First-principles data

When Ga in place of Ge at the interface of PtGe2(100) on Ge(001) (1.55×10¹⁴ per cm²) is calculated with r²SCAN (remark: the contact is strongly strained; an idealized interface; this method failed its lab check), the energy of the substitutional solute deep inside the Ge region, relative to the primary interface site is 0.59 eV, the ΔE (substituting for Ge in Ge atomic layer 7, with respect to the main interfacial site) is 0.64 eV, the site energy when replacing a host atom in the third germanium atomic layer, with the main interface site taken as zero is 0.67 eV, the energy on the substitutional site in the first atomic layer of Ge relative to the main interface site is 0.52 eV, the ΔE vs. main interface site (Ge site, PtGe2 atomic layer 1) is 0.00 eV and the energy for Ge-site substitution in the second PtGe2 atomic layer with respect to the main interfacial site is 0.19 eV.
When Zr in place of Mo at the interface of Mo(110) on 4H-SiC(0001) (1.22×10¹⁴ per cm²) is calculated with r²SCAN (remark: the contact is strongly strained; an idealized interface; this method failed its lab check on Si and Ge), the energy on the substitutional site in the first atomic layer of Mo relative to the main interface site is 0.00 eV and the energy of the substitutional solute deep inside the Mo region, relative to the primary interface site is 1.08 eV.
We ran r²SCAN on Al/Si junction, Al(001) on Si(001), with substitutional N on the Si site at the interface (1.69·10¹⁴ at./cm²) (remark: another sort of site lies lower; the contact is strongly strained; a lone dopant may differ; an idealized interface; this method failed its lab check) and found that its energy of the substitutional solute deep inside the Si region, relative to the primary interface site is 2.40 eV, its ΔE (interstitial in Si bulk minus main interface site) is 2.23 eV, its relative energy ΔE (Si site, Si atomic layer 6, main interface site = 0) is 2.30 eV, its site energy when replacing a host atom in the third silicon atomic layer, with the main interface site taken as zero is 1.68 eV, its energy on the substitutional site in the first atomic layer of Si relative to the main interface site is 0.00 eV and its relative energy of the interface interstitial (main interface site as zero) is -0.27 eV.
We ran HSE06 on potassium in an interstitial site at the Si(110)/SiO2 interface, abrupt-interface model (1.59·10¹⁴ at./cm²) (remark: another sort of site lies lower; a nearly equal site gives another shift; energies inside the insulator are largely the cost of charging the slab; a lone dopant may differ; an idealized interface; this method failed its lab check) and found that its ΔE (interstitial in Si bulk minus main interface site) is 5.48 eV, its ΔE(X_O, interface) vs. main interface site is -0.45 eV and its relative energy of the interface interstitial (main interface site as zero) is 0.00 eV.
When In-doped PtSi(110)/Si(111) interface (In on Si site) (1.3·10¹⁴ at./cm²) is calculated with r²SCAN (remark: an idealized interface; this method failed its lab check), the energy at the Si site in bulk PtSi relative to the main interface site is 0.94 eV.
When Pd(001) contact on GaAs(001) with Ga replaced by Mg at the interface (1.56·10¹⁴ at./cm²) is calculated with r²SCAN (remark: an idealized interface; this method failed its lab check on Si and Ge), the energy at the Ga site in bulk GaAs relative to the main interface site is 0.51 eV, the relative energy ΔE (substituting for Ga in GaAs atomic layer 7, main interface site = 0) is 0.39 eV, the energy relative to the main interface site (Ga site, third atomic layer of GaAs) is 0.00 eV and the ΔE vs. main interface site (Ga site, GaAs atomic layer 1) is 0.36 eV.
When substitutional S on Ge or Si sites at the Si/Si0.75Ge0.25(001) heterointerface (1.66·10¹⁴ at./cm²) is calculated with r²SCAN (remark: the alloy is an ordered stand-in), the energy at the substitutional site in the second Si atomic layer relative to the main interface site is 0.05 eV and the energy of the substitutional solute deep inside the Si region, relative to the primary interface site is 0.06 eV.
We ran HSE06 on interstitial O at the NiGe(101)/Ge(111) interface (1.79·10¹⁴ at./cm²) (remark: another sort of site lies lower; an idealized interface; the same calculation in r2SCAN failed its lab check) and found that its ΔE (interstitial in Ge bulk minus main interface site) is 0.65 eV, its ΔE vs. main interface site (Ge site, NiGe atomic layer 1) is -0.19 eV, its relative energy of the interface interstitial (main interface site as zero) is 0.00 eV and its energy difference, bulk interstitial in NiGe minus principal interface site is 2.02 eV.